r2SCAN gives MnWB (space group P4/mbm, #127) (remark: doubtful) a bulk modulus of 248 GPa. r2SCAN predicts that Sr2SbI (space group R-3m, #166) has a bulk modulus of 24 GPa. PBEsol gives ThRhAs (space group F-43m, #216) a bulk modulus of 134 GPa. PET-OMat-S (machine-learned potential) gives SrPdTe (space group I41md, #109) a bulk modulus of 50 GPa. PBEsol predicts that Zr4TiC4 (space group I4/m, #87) has a bulk modulus of 192 GPa. PBEsol predicts that MoPd3 (space group R-3m, #166) has a bulk modulus of 223 GPa. LDA predicts that PbS2 (space group P42/nmc) (remark: doubtful: it relaxed to a cell whose proportions differ from the given one's by over 8%) has a bulk modulus of 43 GPa. PBEsol gives SrSi4O9 (space group P-6c2, #188) a bulk modulus of 139 GPa. MACE-MPA-0 (machine-learned potential) gives Rb2IrBr5 (space group P4/mmm, #123) a bulk modulus of 9 GPa. PBEsol predicts that UNiGa (space group P-62m, #189) has a bulk modulus of 138 GPa. MACE-MPA-0 (machine-learned potential) predicts that Ti2Pd5Cu (space group I4/mmm, #139) has a bulk modulus of 178 GPa. HSE06 gives Sc2AgGa2 (space group P4/mbm, #127) a bulk modulus of 86 GPa. rev-vdW-DF2 gives Ta2GeSeTe (space group P3m1, #156) a bulk modulus of 51 GPa. SG4 gives SnPb2Si13 (space group P-42m, #111) a bulk modulus of 78 GPa. PET-OMat-S (machine-learned potential) predicts that Ta3NbC4 (space group Fmm2, #42) has a bulk modulus of 272 GPa. HISS predicts that Ca3Ag2Al (space group P4/mmm, #123) has a bulk modulus of 35 GPa. PET-MAD-S 1.6 (machine-learned potential) gives La4NbAs2Te (space group P2/m, #10) (on the lattice of La4SbAs2Te) a bulk modulus of 40 GPa. HSE06 gives Au2In2SnSb (space group R3m) a bulk modulus of 70 GPa. SevenNet-l3i5 (machine-learned potential) gives H4Pb2CuO4Br2 (space group P4mm) a bulk modulus of 27 GPa. Stillinger-Weber (force field) predicts that HgZn3Se2Te2 (space group R3m) has a bulk modulus of 67 GPa. PET-OMat-S+D3(BJ) (machine-learned potential) gives LiVPtZn (space group F-43m) a bulk modulus of 168 GPa. PET-MAD-S 1.6 (machine-learned potential) gives Au9Li (space group Pmmm, #47) a bulk modulus of 109 GPa. PET-OMat-S (machine-learned potential) predicts that Cr2Zn2CoNi (space group Amm2) has a bulk modulus of 153 GPa. MACE-MPA-0 (machine-learned potential) predicts that IrAuCd2In2 (space group P4/mmm) has a bulk modulus of 64 GPa.